formula; case; functional; remark; ¹⁷O isotropic hyperfine coupling constant [MHz]; anisotropic part b of the ¹⁷O hyperfine interaction (A∥ = a_iso + 2b) [MHz]; e²qQ/h for ¹⁷O [MHz]; EFG asymmetry parameter η; net spin within the atom's Voronoi cell [electrons]; local s-channel spin population (PAW-sphere projection) [electrons]
corundum (alumina); complex formed by interstitial O and Y replacing Al, charge -1, spin 1/2, about C1 symmetry, nucleus: O with 3 Al at 1.84 to 2.00 Å and 1 O at 1.86 Å, with the most spin; HSE06 hybrid DFT; this charge is never the stable one; -63.4; -90.5; -6.18; 0.62; 0.513; 0.011